- Be4PO2N3 (Cmc21, No. 36): DFT (r2SCAN) total magnetic moment per atom 0.00 μ_B/atom
- MnCuK2F6 (P4/mbm, No. 127): r2SCAN+U total magnetic moment per atom 0.40 μ_B/atom
- Mo6CaSe2S6 (R-3, No. 148): DFT (r2SCAN) (remark: the magnetic order is undecided) total magnetic moment per atom 0.10 μ_B/atom
- NiAs-type IrTe: r2SCAN+rVV10 total magnetic moment per atom 0.00 μ_B/atom
- CeNaSe2 (R-3m, No. 166): DFT (r2SCAN) total magnetic moment per atom 0.00 μ_B/atom
- Cs2SrCaBr6 (Fm-3m): r2SCAN+rVV10 total magnetic moment per atom 0.00 μ_B/atom
- Rb3Mn2As2Cl (I4mm): r2SCAN+rVV10 total magnetic moment per atom 0.00 μ_B/atom
- FeMnMgO4 (Imma, No. 74): r2SCAN+U total magnetic moment per atom 0.00 μ_B/atom
- KNiCoF6 (Cccm): r2SCAN+U total magnetic moment per atom 0.00 μ_B/atom
- SnYLi (Pnma, No. 62): DFT (PBE) total magnetic moment per atom 0.00 μ_B/atom
- Li2GeS3 (Fdd2, No. 43): DFT (r2SCAN) total magnetic moment per atom 0.00 μ_B/atom
- Li9GeAsS (Imm2, No. 44): hybrid DFT (HSE06) total magnetic moment per atom 0.00 μ_B/atom
- NbCsI6 (C2/c, No. 15): r2SCAN+rVV10 total magnetic moment per atom 0.00 μ_B/atom
- BiPbZnY2 (R3m, No. 160): DFT (r2SCAN) total magnetic moment per atom 0.00 μ_B/atom
- Mn7Cs2As4Te2 (Cmm2, No. 35): r2SCAN+rVV10 (remark: the magnetic order is undecided) total magnetic moment per atom 0.33 μ_B/atom
- SrLaCuO4 (I4mm): hybrid DFT (HSE06) total magnetic moment per atom 0.00 μ_B/atom
- RbNa3O2 (P21/m): DFT (r2SCAN) total magnetic moment per atom 0.00 μ_B/atom
- elpasolite InNaRb2F6: DFT (r2SCAN) total magnetic moment per atom 0.00 μ_B/atom
- TaBa3Sb2As3 (P63/mcm, No. 193): DFT (r2SCAN) total magnetic moment per atom 0.00 μ_B/atom
- Zn(OH)2 (Pmn21): DFT (r2SCAN) total magnetic moment per atom 0.00 μ_B/atom
- BiZrY (I4/mmm, No. 139): DFT (r2SCAN) total magnetic moment per atom 0.16 μ_B/atom
- TaNa5O5 (C2/c, No. 15): r2SCAN+rVV10 total magnetic moment per atom 0.00 μ_B/atom
- Sm3CaH6 (R-3m, No. 166): DFT (PBE) (remark: 4f moments left out) total magnetic moment per atom 0.00 μ_B/atom
- K2Pb2S3 (P21/m): DFT (PBEsol) total magnetic moment per atom 0.00 μ_B/atom
- CuBi2O4 (I4cm, No. 108): DFT (r2SCAN) total magnetic moment per atom 0.00 μ_B/atom
- Li2Si2O5 (C2, No. 5): DFT (r2SCAN) total magnetic moment per atom 0.00 μ_B/atom
- AlCaBO4 (I-4, No. 82): DFT (r2SCAN) total magnetic moment per atom 0.00 μ_B/atom
- NiAsP (P2/m, No. 10): DFT (r2SCAN) total magnetic moment per atom 0.00 μ_B/atom
- As4O2S3 (P21/m): r2SCAN+D4 total magnetic moment per atom 0.00 μ_B/atom
- Ir2TaGdSb2 (I-42d, No. 122): DFT (r2SCAN) total magnetic moment per atom 0.00 μ_B/atom
- RuZnLaBaO6 (P1, No. 1): DFT (r2SCAN) total magnetic moment per atom 0.00 μ_B/atom
- Mn3Sr4O9 (I4mm, No. 107): r2SCAN+U total magnetic moment per atom 0.00 μ_B/atom